PET-MAD-S 1.6 (machine-learned potential) predicts that La2LuAl3O9 (space group Cmmm) (at 7.5 GPa) has a volume of 10.1 Å³/atom.
LDA gives Ti2InN (space group P63/mmc) (-1.5% uniaxial strain along [0001]) a mean transverse strain of 0.714 %.
LDA gives orthorhombic Zn3SeTe2 (space group C222) (remark: doubtful: the gap is so narrow that the bands may be crossed or inverted) a calculated band gap of 0.14 eV.
PET-OMat-S (machine-learned potential) gives rhombohedral NiCrC2O6 (space group R-3) a volume of 9.9 Å³/atom.